formula & symmetry & system & functional & surface energy [J/m²] \\
\hline
Al₃AsGaSb₃ & R3m, No. 160 & (11-20) surface, 4.3 Å film & DFT (PBE) & 0.42 \\